At the r²SCAN ΔSCF on r²SCAN+rVV10 geometries level, a Hf atom (in C8H23HfN4; bonded to 4 N, and to C of the surface) of reacted Hf(NMe2)4 (split into C8H23HfN4 (on C) and H (on C)) on hydrogen-free diamond(100) (2×1) symmetric-dimer surface (coverage 0.99 × 10¹⁴ cm⁻²) (remark: its lab check passed, but had no case like this; its calibration, in a metal, may not carry over; other products may be lower; less sure for a transition metal in a compound) shows a Hf 4f7/2 binding energy (referenced to the vacuum level of the adsorbate-free surface, calibrated to one measured line) of 20.65 eV.
According to HSE06 on r²SCAN+rVV10 geometries, rock-salt Al$_{0.67}$Sc$_{0.33}$N co-doped with 8.33 at.% Zn and 8.33 at.% Si (cation basis) (no applied stress, one SQS realization with cell contents Al$_{24}$Sc$_{16}$Si$_{4}$Zn$_{4}$N$_{48}$) (remark: not checked against measurements) has a valence band offset relative to the wurtzite phase (anion-aligned) of 1.14 eV and a CBM relative to wurtzite CBM (aligned at the anions) of -0.58 eV.
According to rev-vdW-DF2, the bond scission of adsorbed CH$_{3}$CCHC that gives CH$_{2}$CCHC* and H* on rhodium (100) has a breaking C-H bond distance at the TS of 1.57 Å, a transition-state imaginary-mode wavenumber with immobile slab atoms, sign dropped of 850 cm-1, a net adsorbate charge at the transition state from Bader analysis of -0.46 e and a ΔE$_{ZPE}$‡ for the forward reaction of -0.16 eV.
At the optB88-vdW//rev-vdW-DF2 level, the reaction HfH(NH2)(Cp)* → Hf(NH2)(Cp)* + H* on Hf/N-terminated HfN(100) (remark: this method puts whole depositions too far uphill) shows a ΔE of reaction with adsorbates at infinite separation of 0.54 eV.
According to DD-r²SCAN, the Y$_\text{Hf}$-H$_\text{i}$ complex in m-HfO$_{2}$ (total magnetic moment 1 μB for q = -1 and 0 μB for q = -2, metastable configuration at q = -2) (remark: one charge is never the lowest (negative U); a lower electronic state was found; the pair isn't bound at some charges; such values missed their lab check) has an E(q = -1, R$_{eq}$ of q = -2) − E(q = -1, R$_{eq}$ of q = -1) of 0.85 eV, a Huang–Rhys factor S for relaxation in charge state -1 from the geometry of charge state -2 of 23, an effective mode energy in charge state -1, one-dimensional -1/-2 configuration coordinate of 28 meV, an E(q = -2, R$_{eq}$ of q = -1) − E(q = -2, R$_{eq}$ of q = -2) of 0.65 eV, a Huang–Rhys factor S for relaxation in charge state -2 from the geometry of charge state -1 of 17 and an effective mode energy in charge state -2, one-dimensional -1/-2 configuration coordinate of 27 meV.
According to HSE06-D3(BJ)//r²SCAN+rVV10, the reaction Cl* + H* → HCl(g) (recombinative desorption) at two top atoms that face each other across a trough (Al-Cl and As-H) on otherwise clean AlAs(110) (slab area 1.36 nm² per cell) (remark: not checked against measurements) has an E(separated products) − E(initial state) of 1.53 eV.
At the transition-state theory on HSE06-D3(BJ)//r²SCAN+rVV10 level, the reaction N-H* + SnMe(NMe2)3 → N-SnMe(NMe2)2* + HNMe2 (first ligand exchange) on (0001) surface of β-Si$_{3}$N$_{4}$ covered with NH$_{2}$ (6.0 nm⁻²) and NH (6.0 nm⁻²) (slab area 1.50 nm² per cell) (remark: r2SCAN+rVV10 missed its lab check on barriers) shows a log10 k for the surface reaction of the adsorbed reactant (k in s⁻¹, 100 °C) of 2.1, a log10 k for the surface reaction of the adsorbed reactant (k in s⁻¹, 200 °C) of 4.2, a log10 k for the surface reaction of the adsorbed reactant (k in s⁻¹, 300 °C) of 5.5 and a log10 k for the surface reaction of the adsorbed reactant (k in s⁻¹, 400 °C) of 6.5.
According to DFT (r2SCAN), a Zn atom (bonded to 5 O at 1.92 to 2.40 Å) in amorphous In-Ga-Zn oxide (In:Ga:Zn = 5:1:6) (defect-free, quenched sample 7) (remark: such values missed their lab check; a learned potential made the glass; the sign means little, as η is near 1) has a C_Q(⁶⁷Zn) of 11.3 MHz and an EFG asymmetry parameter η of 0.98.